Crystal	Space group	Case	Functional	Remark	Result
α-quartz SiO2	P3221	F on O's site next to Ge on Si's site, charge -1, atom: Si with 3 O at 1.65 to 1.70 Å, 1 F at 1.69 Å and 1 Ge at 2.50 Å, 1.3 Å from the defect	r²SCAN ΔSCF	such values missed their lab check; the frozen core may make Si's shifts 10 to 20% too large	Si 2p core-electron binding energy shift (ΔCEBE) relative to the pristine lattice -1.32 eV; Si 2p initial-state CLS vs. defect-free bulk -0.72 eV; screening contribution to the Si 2p binding-energy shift with respect to the pristine crystal -0.60 eV
HF adsorbed on freestanding monolayer h-BN	-	molecular adsorbate, areal density 0.74 nm⁻²	HSE06-D3//r²SCAN+rVV10	not checked against measurements	binding energy to the surface (negative if bound) -0.19 eV
Si dangling bond bonded to two O atoms and one Si atom near the interface between SiO2 and Si(001) in model 2	-	0.9 Å into the amorphous SiO2 from interface 1, total charge 0, reaction: Si• + HCl → Si-Cl + H	HISS	one path at one site in one model; not checked against measurements	total-energy change from initial to final state 0.16 eV
a-InGaZnO4 (low density, 4.75 g/cc)	-	O atom (bonded to 3 In; 3.12 Å from the defect) at an O vacancy holding two H (charge 0; as two H on metals; the missing O was bonded to 2 In, 1 Ga and 1 Zn; nearest metals Zn at 2.0 Å, Ga at 2.4 Å, In at 2.5 Å, In at 2.5 Å and Ga at 3.3 Å)	r2SCAN	not checked against measurements; a learned potential made the glass; with the core hole its sign may differ	initial-state ΔBE(O 1s) vs. the O mean in the defect-free film 0.03 eV; initial-state O 1s core-level shift (CLS) from the same atom's binding energy in the pristine structure 0.10 eV